GGA-PBEsol predicts that in-plane P diffusion along the coincidence interface between Cu(111) and Si-terminated 3C-SiC(111) (matched at 13:9 surface cells, rotated by 13.9°, SiC strained by -1.4% and -1.4%) (remark: the same calculation in r2SCAN missed its lab check; an idealized interface) has an energy of the substitutional P above the most stable state of P there of 0.00 eV, an energy of the pair of substitutional P and a vacancy on Cu sites above the most stable state of P there of 0.94 eV and an energy of the P interstitial or interstitialcy above the most stable state of P there of 2.07 eV.